When the reaction SiH3CH3* → CH3* + SiH3* on Si-terminated PtSi(011) (axes b < a < c) precovered with 17.7 Pt per nm² (1.58 nm² cell) is calculated with rev-vdW-DF2 (remark: this method missed its lab check on clean surfaces' barriers; only an estimate, as no saddle converged), the TS energy vs. gas-phase reactant is 0.17 eV. When an O atom (bonded to 1 In and 2 Ga; 3.03 Å from the defect) at interstitial H (charge -1; as a hydroxyl; nearest metals In at 2.5 Å, In at 2.6 Å, In at 2.6 Å, Ga at 2.7 Å and Zn at 3.0 Å) in amorphous mixed oxide of indium, gallium and zinc in the atomic proportions 5:1:3 is calculated with r2SCAN meta-GGA (remark: such values missed their lab check; a learned potential made the glass; it may ionize in a larger cell; metals trap two of the electrons, and in HSE06 such forms are almost never as stable as charge +1), the ¹⁷O C_Q is 5.02 MHz and the η (EFG) is 0.28. We ran r2SCAN meta-GGA on a Zn atom (bonded to 4 O; 2.59 Å from the defect) at interstitial H (charge -1; as a hydroxyl; nearest metals In at 2.5 Å, Zn at 2.5 Å, Zn at 2.6 Å, Zn at 2.6 Å and Zn at 2.7 Å) in amorphous In-Zn-O with In:Zn = 1:3 (remark: such values missed their lab check; a learned potential made the glass; it may ionize in a larger cell; metals trap two of the electrons, and in HSE06 such forms are almost never as stable as charge +1; includes a lasting rearrangement of the glass) and found that its ⁶⁷Zn NQCC (C_Q) is 18.7 MHz and its η (EFG) is 0.29. When the aqueous cleavage of the Si-Si bond of Si(OH)3-SiH2BH3⁻ (a cluster model of boron-doped silicon) by water (3 further explicit waters, in pure water, associative path) is calculated with LC-ωPBE-D3(BJ)/SMD//B3LYP-D4 (remark: this method missed its lab check), the Gibbs free energy of the reactant complex relative to the separated reactants at 25 °C is 12.3 kJ/mol, the ΔG(separated reactants → TS1) for Si-O formation with 2 H transfers at 25 °C is 109.3 kJ/mol, the ΔG(INT) vs. separated reactants (adduct, 25 °C) is 107.5 kJ/mol, the TS2 free energy referenced to the infinitely separated reactants (Si–Si bond rupture and H transfer, 25 °C) is 172.3 kJ/mol and the Gibbs free energy of the product complex relative to the separated reactants at 25 °C is -87.2 kJ/mol. When the strontium–yttrium complex (Sr<sub>Hf</sub>–Y<sub>Hf</sub>) in ferroelectric orthorhombic hafnium dioxide (in its lowest form at each charge) is calculated with HSE06 hybrid DFT (remark: the pair may not be bound; its two charges lie on unlike sites or axes; not checked against measurements), the charge-state transition level (1-/3-) referenced to the VBM is 1.44 eV, the pressure coefficient of the energy separation from the VBM up to the (-1/-3) level is 9 meV/GPa and the pressure coefficient of the (-1/-3) transition level relative to the conduction band, as depth below the CBM is -1 meV/GPa. We ran HISS + transition-state theory with a kT/h prefactor on regular Hf–O bond, near-interface, HfO<sub>2</sub> on GaN(0001) (1.4 Å into the amorphous HfO2 from interface 1, the Ga face, (0001), of GaN against HfO2, total charge 0, reaction: among the atoms of Hf-O + H2, a step that breaks H-H and forms O-H, Hf-H and Hf-H) (remark: one path at one site in one model; a more direct path may be much lower; not checked against measurements) and found that its log10 of the zero-point-energy-corrected forward reaction frequency in Hz (s⁻¹) at 125 °C is 1.1, its log10 of the zero-point-energy-corrected forward reaction frequency in Hz (s⁻¹) at 400 °C is 6.1, its log10 k_−1 (k_−1 in s⁻¹, reverse step, ZPE-corrected) at 125 °C is 0.6 and its log10 k_−1 (k_−1 in s⁻¹, reverse step, ZPE-corrected) at 400 °C is 5.8. We ran binary-encounter-Bethe (BEB) theory on G0W0 levels//ωB97X-D3(BJ) on gaseous WCp2 (name: bis(cyclopentadienyl)tungsten) (remark: not checked against measurements) and found that its peak electron-impact TICS is 33.0 Å² and its electron energy E<sub>max</sub> at peak ionization cross section is 66 eV. When an O atom (bonded to 1 In and 2 Ga at 1.83 to 2.24 Å) (the lower in coupling of 2 such) in amorphous In-Ga-O with In:Ga = 1:1 (defect-free, quenched sample 7) is calculated with LAK on r2SCAN geometries (remark: such values missed their lab check; a learned potential made the glass), the ¹⁷O C_Q is 3.50 MHz. We ran r2SCAN with HSE06 band edges on Be on Y's site in rhombohedral YOF (space group R-3m) (remark: the carriers may be the host's own; a charge may not be stable; this method missed its lab check) and found that its max. stable charge state q is 3 e. When an O atom (bonded to 2 In and 2 Ga; 3.02 Å from the defect) at an O vacancy holding one H (charge +1; as H on metal; the missing O was bonded to 1 In, 2 Ga and 1 Zn; nearest metals Ga at 1.8 Å, In at 2.3 Å, Ga at 2.8 Å, Zn at 2.9 Å and Zn at 3.2 Å) in amorphous mixed oxide of indium, gallium and zinc in the atomic proportions 1:4:1 is calculated with r2SCAN meta-GGA (remark: such values missed their lab check; a learned potential made the glass; the sign means little, as η is near 1), the ¹⁷O C_Q is 1.67 MHz and the η (EFG) is 0.95. When Ag at the Σ17 (530)[001] symmetric tilt grain boundary in bcc Mo (substituting for Mo, 1.15 solute atoms per nm²) is calculated with LAK + Landauer transport (remark: the same calculation in r2SCAN missed its lab check on pure metals' clean boundaries; may not be converged), the additional specific resistance due to the solute is -0.025 fΩ m², the specific resistance (resistance × area) is 0.911 fΩ m², the mean probability of electron backscattering at the interface is 51.3 % and the area-normalized Landauer conductance is 0.5628 ×10¹⁵ S/m². When a parallel bilayer of CdI2-type CaBr2 with its upper layer shifted 1/6 of the cell's long diagonal from AbC CaB stacking (sites lettered from the bottom, anions in capitals, AbC AbC is at 1/3) is calculated with r2SCAN+rVV10 (remark: not checked against measurements), the total energy referenced to the AbC AbC stacking order is 41.15 meV per unit cell and the interlayer spacing d (between the facing atomic planes) is 3.619 angstrom.